First-principles data

According to r2SCAN+U, Mn5H2F8 (I41md) has a maximum altermagnetic splitting ΔE_max of 0.57 eV, a mean altermagnetic band splitting of 0.134 eV and an energy gain of the most stable altermagnetic configuration over the lowest non-altermagnetic one of 4.5 meV per magnetic atom.
Measurements on BiAsO4 (monoclinic, P21/c) find a density of 7.14 g/cm³ (298 K). According to r2SCAN, bismuth orthoarsenate (C2/c) has a crystal density of 8.48 g/cm³, a formation energy ΔEcp relative to the most competing phases of 144 meV atom⁻¹ and an energy of cohesion of 4.04 eV/atom.
According to r2SCAN+U, Ni4CdO8 (R-3m) has a maximum atomic magnetic moment μ_max of 1.67 Bohr magnetons, a magnetization of 0.00 T and a FM stabilisation energy against the most favourable competing order of -11 meV per magnetic atom.
According to HSE06, Mg3InGaO6 (R3m) has a calculated electronic band gap of 3.79 eV.
At the r2SCAN level, InScCs2Br6 (Fm-3m) shows a net magnetic moment μ of 0.00 Bohr magnetons per atom.
At the PBE level, cobalt(II) pyrovanadate (C2/m) shows a crystal density of 4.13 g/cm³, a formation energy ΔEcp relative to the most competing phases of 58 meV atom⁻¹ and an energy of cohesion of 5.61 eV/atom.
According to r2SCAN, TiP-type zirconium monophosphide has a compression modulus of 142 GPa.
According to HSE06, Tl2O5C (Fmm2) has a calculated smallest direct gap of 1.09 eV.
According to r2SCAN, Ga2Na2Se3 (C2/m) has a net magnetic moment μ of 0.00 Bohr magnetons per atom.
At the r2SCAN level, Cu2BaSe2 (I4/mmm) shows a net magnetic moment μ of 0.00 Bohr magnetons per atom.
At the PBE level, Fe3NaO5 (Cc) shows a calculated electronic band gap of 0.89 eV.
According to r2SCAN+U, CrInO3 (R-3) has a ΔEf of -2.12 eV/atom.
At the r2SCAN+U level, NaLaNiWO6 (P21/m) shows a calculated Eg (Na fully extracted) of 0.00 eV.
According to r2SCAN+rVV10, AlNaGeSe4 (I-4) has a crystal density of 3.94 g/cm³, a formation energy ΔEcp relative to the most competing phases of 7 meV atom⁻¹ and an energy of cohesion of 3.64 eV/atom.
At the r2SCAN+rVV10 level, Zr3Te4 (R-3m) shows a net magnetic moment μ of 0.00 Bohr magnetons per atom.
At the r2SCAN+U level, CrLi2O3 (Fddd) shows a ΔEf of -2.23 eV/atom.
According to r2SCAN+rVV10, BaNiC2 (Cmcm) has a compression modulus of 100 GPa.
According to r2SCAN, Al2Co3FeTa2 (P-4m2) has a ΔEf of -0.42 eV/atom.
At the HSE06 with spin-orbit coupling level, BiB2O3F3 (P1) shows a difference between the direct and fundamental band gaps (HSE06+SOC) of 0.08 eV and a SOC-induced band gap narrowing (HSE06) of 1.14 eV.
According to the learned potential PET-MAD, at its own relaxed structure and not DFT's, AlAuTi (F-43m) has a volume after relaxation with a machine learning potential of 18.69 Å³ per atom, a formation energy from a machine learning potential at its own optimized geometries of -0.452 eV/atom and a ΔE_MLIP vs. competing phases (all phases MLIP-relaxed) of 78 meV atom⁻¹.
As measured, HfTiO4 (orthorhombic, Pbcn) has an optical gap of 3.42 eV (film, annealed, indirect allowed transition, XPS Hf:Ti 0.38:0.62, optical absorption). At the r2SCAN level, hafnium titanate (I-4m2) shows a calculated electronic band gap of 2.63 eV.
At the r2SCAN+rVV10 level, Mn4RbAsSe3 (Cm) shows a calculated smallest direct gap of 1.25 eV.
At the r2SCAN level, AlPdTi (P63/mmc) shows a maximum atomic magnetic moment μ_max of 0.45 Bohr magnetons, a magnetization of 0.00 T, an absolute DOS spin polarization at EF of 0.0 % and a FM stabilisation energy against the most favourable competing order of -14 meV per magnetic atom.
At the PBEsol+DMFT at 600 K with a fixed double counting level, Mn2Au5 (C2/m) shows a magnetic-ion character at the poorer band edge in DMFT, set to 0 if gapless or if a wide band determines the gap of 0.0 % and a mean persistent Mn moment (DMFT) of 3.9 Bohr magnetons.